{"formula": "the gas-phase dissociation AsOF2⁺ → AsF2 + O⁺", "xc": "ωB97M-V//ωB97X-D3(BJ)", "remark": "not checked against measurements", "E_diss at 0 K [eV]": 6.07}
{"formula": "a-HfO₂ (6.7 OH/nm²)", "case": "HfCl4 adsorbed on a full inhibitor layer of butylphosphonic acid (bound by BuPO3H2 + OH* → PC4H10O3* + H2O; 3.3 per nm²), in-plane cell area 1.19 nm², pressure of the gas 10 Pa", "xc": "transition-state theory on rev-vdW-DF2//r2SCAN+rVV10", "remark": "not checked against measurements; it binds more strongly between the inhibitors; one patch of a glass that a learned potential made; rates may be too high at low temperature; with estimated vibrations", "log10(equilibrium coverage) of the molecularly adsorbed species at 250 °C, as a fraction of sites and with reactions neglected": -4.9}
{"formula": "zincblende Al₀.₆₇Sc₀.₃₃N with 8.33% Ga cation substitution", "case": "cell and ions relaxed to zero stress, single Al₂₈Sc₁₆Ga₄N₄₈ SQS cell", "xc": "HSE06 on r2SCAN+rVV10 geometries", "remark": "not checked against measurements", "E − Ewz [meV per formula unit]": 99.7}
{"formula": "the gas-phase dissociative electron attachment e⁻ + HNO3 → NO3⁻ + H", "case": "parent molecule: nitric acid", "xc": "ωB97M-V//ωB97X-D3(BJ)", "remark": "not checked against measurements", "thermochemical threshold at 0 K [eV]": 0.39}
{"formula": "gaseous AlMe2(hfac)⁺", "case": "doublet, cation of: (hexafluoroacetylacetonato)dimethylaluminium", "xc": "ωB97X-D3(BJ)", "oxygen–aluminum–oxygen angle [°]": 96}
{"formula": "interstitial H near the interface of amorphous HfO2 on amorphous InGaZnO4", "case": "6.8 Å into the amorphous InGaZnO4 from interface 1, bonded to 1 O at charge +1, bonded to 1 O at charge -1", "xc": "HSE", "remark": "one site in one model; shallow levels aren't counted", "only stable charge state within the gap of amorphous InGaZnO₄ [e]": 1}
{"formula": "amorphous InGaZnO₄ (a-InGaZnO₄)", "case": "O atom (bonded to 2 In and 1 Ga; 2.82 Å from the defect) at an O vacancy (charge 0; the missing O was bonded to 3 In and 1 Zn; nearest metals In at 1.5 Å, In at 2.0 Å, In at 2.4 Å, Zn at 2.5 Å and Zn at 3.1 Å)", "xc": "HSE06 on r2SCAN geometries", "remark": "such values missed their lab check; a learned potential made the glass", "C_Q (e²qQ/h) of ¹⁷O [MHz]": 3.72}
{"formula": "CH₂NH₂* → CH₂NH* + H* on Ru(10-11)", "xc": "harmonic transition-state theory on RPBE//rev-vdW-DF2", "log10 of the forward rate constant in s⁻¹ at 200 °C": 4.6, "log10 of the forward rate constant in s⁻¹ at 300 °C": 6.0, "log10 of the forward rate constant in s⁻¹ at 400 °C": 7.1, "300 °C reverse rate constant per site at unit coverages, log10(k/s⁻¹)": 1.0}
{"formula": "antipolar orthorhombic Pbca Hf₀.₅Zr₀.₅O₂ with a calcium cation fraction of 3.12% and a compensating oxygen-vacancy concentration of 1.56% of O sites", "case": "epitaxially strained to the (001) plane of the polar phase at -1% biaxial strain, in its own lowest-energy orientation, single Zr₁₆Hf₁₅CaO₆₃ SQS", "xc": "GGA-PBEsol", "remark": "not checked against measurements", "minimum pseudocubic lattice parameter [angstrom]": 4.988, "bpc (apc ≤ bpc ≤ cpc) [angstrom]": 5.106, "max(apc, bpc, cpc) [angstrom]": 5.192}
{"formula": "hexagonal wurtzite Al₀.₆₇Sc₀.₃₃N with a cation-site Hf fraction of 4.17% and an anion-site C fraction of 4.17%", "case": "cell and ions relaxed to zero stress, one Al₃₀Sc₁₆Hf₂C₂N₄₆ SQS cell, single ferroelectric domain", "xc": "LDA", "remark": "not checked against measurements", "C11 [GPa]": 305, "C12 [GPa]": 166, "C13 [GPa]": 141, "C33 [GPa]": 171, "C44 [GPa]": 109}
{"formula": "trigonal yttrium oxyfluoride", "case": "Cuᵢ", "xc": "r2SCAN with HSE06 band edges", "remark": "a lower state may be missing; a further charge may be stable", "lowest thermodynamically stable charge state [e]": -1}
{"formula": "the reaction Mo((CH3)3CN)2(N(CH3)2)2* → Mo((CH3)3CN)(N(CH3)2)2* + (CH3)3CN* on Si-terminated tetragonal MoSi2(112)", "xc": "RPBE//rev-vdW-DF2", "remark": "this method puts whole depositions too far uphill", "ΔE_rxn (species adsorbed separately) [eV]": -1.76}
{"formula": "clean Cu(111)", "case": "reaction MoF6 → MoF5* + F*, in-plane cell area 0.88 nm², pressure of the gas 10 Pa", "xc": "transition-state theory on r2SCAN+rVV10", "remark": "this method missed its lab check on sticking probabilities", "Arrhenius activation energy of the reaction from the adsorbed state at 250 °C [eV]": 0.81, "log10(A / s⁻¹) for the reaction from the adsorbed state at 250 °C": 12.0, "log10[k(250 °C)/s⁻¹] for the adsorbed precursor state reacting": 4.2, "log10 of the backward rate constant (s⁻¹) at 250 °C": 10.5, "log10 of the forward turnover frequency in s⁻¹ at 250 °C, neglecting the reverse reaction": 3.9}
{"formula": "Cu substituting for Sc at the Σ5 (210)[001] symmetric tilt grain boundary in L12 Al3Sc", "case": "one solute atom per 1.12 nm²", "xc": "r²SCAN", "remark": "not checked against measurements", "Rice-Wang ΔW_sep per solute, no solute migration to a better surface site after cleavage (< 0 embrittling) [eV]": 0.50, "Δ(2γ_int), solute left at its as-cleaved site [J m-2]": 0.07, "E_seg^FS (substitutional in bulk Al₃Sc → as-cleaved surface site, negative = bound) [eV]": -0.74}
{"formula": "InMe3 adsorbed on bare RuAl(110)", "case": "coverage 1.00 per nm², reacted: split into InCH3 (on Al and Ru) and 2 × CH3 (on Al and Ru), 2 In-C bonds opened", "xc": "r2SCAN+rVV10", "remark": "this method missed its lab check; other products may be lower", "E_ads for reactive adsorption from the gas phase (negative if exothermic) [eV]": -3.69}
{"formula": "3-atom Ir cluster on α-SiO₂(101) (cristobalite) with a surface Cl density of 4.9 nm⁻²", "xc": "r2SCAN+rVV10", "remark": "this method missed its lab check; reactions weren't searched for, so a lower one may exist", "ΔE (surface-bond-breaking vs lowest-energy intact configuration) [eV]": -3.43}
{"formula": "OH adsorbed on the clean Co(0001) surface", "case": "adsorbed without dissociation, 1.19/nm²", "xc": "r2SCAN+rVV10", "distortion energy of the surface on adsorption [eV]": 0.15, "E(adsorbate in adsorbed geometry) − E(relaxed free adsorbate) [eV]": 0.01, "adsorbate-surface interaction energy relative to the deformed fragments [eV]": -3.94, "dispersion component of the adsorption energy from the nonlocal correlation functional [eV]": -0.14, "change in zero-point vibrational energy on adsorption [eV]": 0.13, "highest normal-mode wavenumber of the adsorbate in the harmonic approximation [cm-1]": 3810}
{"formula": "gas-phase reaction CH3C(O)CHO → OCHCO + CH3", "xc": "ωB97M-V//PBE0-D3(BJ)", "remark": "not checked against measurements", "reaction enthalpy at 298 K [kJ mol⁻¹]": 343.2}
{"formula": "Ni₅Ge₃", "sg": "#15", "case": "crystal structure from r²SCAN, lattice constants ordered c < b < a", "xc": "r2SCAN + SOC + Boltzmann transport with a constant relaxation time", "remark": "the same calculation in r2SCAN missed its lab check on Hall coefficients for a constant mean free path", "directionally averaged low-field Hall coefficient R0 at T = 295 K [×10⁻¹⁰ m³/C]": 0.732}
{"formula": "Hf₀.₅Zr₀.₅O₂:Ce (Pca2₁, Ce on 6.25% of cation sites)", "case": "epitaxially strained to the (111) plane of the polar phase at 0% biaxial strain, in its own lowest-energy orientation, single Hf₁₅Zr₁₅Ce₂O₆₄ SQS", "xc": "GGA-PBEsol", "remark": "not checked against measurements", "relative energy with respect to the ferroelectric Pca2_1 film [meV per formula unit]": 0.0}
{"formula": "cubic indium oxide", "case": "nearest-neighbor Fᵢ–Ge_In pair, charge +1, spin 1/2, on the In site with 6 O at a mean 2.18 Å, about C1 symmetry, nucleus: F with 2 In at 2.10 to 2.14 Å and 1 O at 2.34 Å, part of the defect, 2.34 Å from the atom with the most spin", "xc": "HSE", "remark": "a lower, rearranged state exists; in a test radical the isotropic part was over 25% off the all-electron value", "¹⁹F principal hyperfine coupling constant (smallest in magnitude) [MHz]": -15.8, "intermediate-magnitude principal value of the ¹⁹F hyperfine tensor [MHz]": -16.9, "¹⁹F principal hyperfine coupling constant (largest in magnitude) [MHz]": 282, "AFC^core(¹⁹F) [MHz]": -68.1}
{"formula": "amorphous In-Ga-Zn oxide (In:Ga:Zn = 1:2:1)", "case": "Zn atom (bonded to 4 O; to 5 O without the defect; 3.99 Å from the defect) at an O vacancy (charge +2; the missing O was bonded to 1 In and 2 Ga; nearest metals Ga at 2.1 Å, In at 2.4 Å, Ga at 2.5 Å, Ga at 3.2 Å and Ga at 3.4 Å)", "xc": "HSE06 on r2SCAN geometries", "remark": "such values missed their lab check; a learned potential made the glass; the sign means little, as η is near 1", "C_Q (e²qQ/h) of ⁶⁷Zn [MHz]": -18.9}
{"formula": "silicon", "case": "nearest-neighbor Bi_Si–Al_Si pair, charge 0, atom: Bi with 3 Si at 2.61 Å and 1 Al at 2.66 Å, part of the defect", "xc": "HSE06 ΔSCF on r2SCAN geometries", "remark": "such values missed their lab check, which had only other elements; one k-point can split like atoms by about 0.3 eV; the frozen core may make Bi's shifts too large", "Bi 4f core-level shift with respect to Bi_Si in the +1 charge state [eV]": -0.62}
{"formula": "the gas-phase ligand exchange SiH(CH3)3 + Zn(C2H5)2 → SiH(CH2CH3)(CH3)2 + Zn(C2H5)(CH3)", "xc": "CCSD(T)//ωB97X-D3(BJ)", "remark": "not checked against measurements", "enthalpy of reaction at 298 K [kJ mol⁻¹]": -7.6}